Computed values

Calculations on Pb2SbVO6 (space group P4/mmm) with PBE yield a net moment of 0.16 μB per atom. Calculations on face-centered cubic Pd (at 7.5 GPa) with PBEsol yield a density of states within about 0.2 eV of the Fermi level of 2.056 states/eV per atom, a mean Fermi velocity of 3.091 10⁵ m/s and a melting point of 2118 K. Experiment gives Pd (Fm-3m) at ambient pressure a melting point of 1554 °C (freezing point). Calculations on MgSn5O6 (space group P4mm) with r2SCAN+D3(BJ) yield a volume of 17.3 Å³ per atom. Calculations on cubic ZrSrO3 (space group Pm-3m) (5 GPa, initial space group Pm-3m) with r2SCANh yield a calculated smallest direct gap of 5.134 eV. With PET-OMAD-S (machine-learned potential), we obtain for wurtzite GaN (uniaxial strain ε = +2.4% along [1-100]) a lowest optical phonon at the zone centre (negative if imaginary) of 131.7 cm⁻¹. With PBEsol, we obtain for VZr4HfN6 (space group Pm) an energy of formation of -1.80 eV per atom. With RPBE, we obtain for cubic MoLiCsO4 an energy of formation of -2.20 eV per atom. With PET-OMAD-S+D3(BJ) (machine-learned potential), we obtain for Ga3InSe2S2 (space group P3m1) a volume of 22.7 Å³ per atom. Calculations on Zn5CdTe6 (space group C222) with LDA yield a hole mass (harmonic mean over directions) of 0.231 m_e, a shear modulus (Hill average) of 28.47 GPa, a Young's modulus (Hill average) of 73.62 GPa, a Poisson's ratio (Hill average) of 0.293 and a longitudinal speed of sound in a polycrystal of 3.825 km/s. With PBEsol, we obtain for MoSnCu6S8 (space group Pm) (-0.5% isotropic strain within the (001) plane) an energy relative to the unstrained cell of 0.403 meV/atom and a mean in-plane stress, positive in tension of -0.607 GPa. Calculations on Hg2PF (space group R3m) with SevenNet-l3i5 (machine-learned potential) yield an energy of formation of -0.43 eV per atom. With PET-OMat-S (machine-learned potential), we obtain for Ni3Au3InSn (space group Pmm2) a volume of 17.5 Å³ per atom. Calculations on face-centered cubic Re with LDA yield a bulk modulus of 404 GPa. In experiments on Re (phase not stated), the bulk modulus is 372 GPa (measurement temperature between 1 and 300 K). With PBE, we obtain for GaAlIn2Se6 (space group Cm) a density of 5.235 g/cm³, a mean distance to the nearest neighbour of 2.558 Å, a lattice constant a of 16.92 Å, a lattice constant b of 3.980 Å, a lattice constant c of 7.677 Å and a β of the conventional cell of 100.9 °. Calculations on HfZrPb2O6 (space group Pmm2) (-1% isotropic strain within the (001) plane) with rSCAN yield a mean electron mass of 0.33 electron masses. With r2SCAN, we obtain for 2H-SiGe a shear modulus (Hill average) of 62.76 GPa, a Young's modulus (Hill average) of 151.1 GPa, an energy relative to the P-3m1 structure of 10.75 meV/atom, a Poisson's ratio (Hill average) of 0.203 and a Vickers hardness (empirical estimate) of 9.477 GPa.